{"formula": "*CH2CH2N(CH2)CH2 → *CH2CHN(CH2)CH2 + *H on Ni2Al3(10-11) (Al-terminated)", "xc": "r2SCAN+rVV10//rev-vdW-DF2", "remark": "not checked against measurements", "reaction energy at infinite separation of the adsorbed species [eV]": 0.07}
{"formula": "Si(100)-(2×1), with one I on each dimer atom", "case": "etch step (*Si)2(*SiI)SiI + Br(g) → (*Si)2SiIBr + *SiI• (Br• breaking the Si-Si dimer bond), 1.18 nm² cell", "xc": "RPBE//r2SCAN+rVV10", "remark": "not checked against measurements; includes the strain of a crowded layer; other bonds change too; without the halogen atom's spin-orbit coupling", "best-site reaction energy, ΔE_r, with the separated reactants as the zero of energy [eV]": 0.90}
{"formula": "the reaction BF2* → BF* + F* on Ir(100)", "xc": "RPBE//rev-vdW-DF2", "remark": "not checked against measurements", "reaction energy at infinite separation of the adsorbed species [eV]": 0.33}
{"formula": "reaction SiN(C(CH3)(NCH3))(CH3)* → Me-amd* + Si* on Co/Si-terminated CoSi2(110)", "case": "Me-amd: N,N'-dimethylacetamidinate", "xc": "optB88-vdW//rev-vdW-DF2", "remark": "not checked against measurements", "reaction energy at infinite separation of the adsorbed species [eV]": 0.04}
{"formula": "the reaction CH3CCH2* → CH2CCH2* + H* on Al/Cu-terminated η2-CuAl(001) (axes b < c < a)", "xc": "RPBE//rev-vdW-DF2", "remark": "not checked against measurements", "reaction energy at infinite separation of the adsorbed species [eV]": -0.25}
{"formula": "CH3CH2OH* → CH3CHOH* + H* on Rh(111) precovered with 3.0 CH2CHCH2/nm²", "case": "simulation cell of 1.01 nm² in the surface plane", "xc": "r2SCAN+rVV10//rev-vdW-DF2", "remark": "not checked against measurements; the slab's lower magnetic state isn't used", "reaction energy at infinite separation of the adsorbed species [eV]": 0.06}
{"formula": "HCOOH(ads) → CHOH(ads) + O(ads) on Ru(10-15) with 1.2 nm⁻² of preadsorbed 2,4-dimethylpentadienyl", "case": "1.69 nm² cell, dmpd: 2,4-dimethylpentadienyl", "xc": "r2SCAN+rVV10//rev-vdW-DF2", "remark": "not checked against measurements", "reaction energy at infinite separation of the adsorbed species [eV]": -0.78}
{"formula": "CH2NH2* → CH2NH* + H* on Al/Cu-terminated θ-CuAl2(101)", "xc": "r2SCAN+rVV10//rev-vdW-DF2", "remark": "not checked against measurements", "reaction energy at infinite separation of the adsorbed species [eV]": -0.14}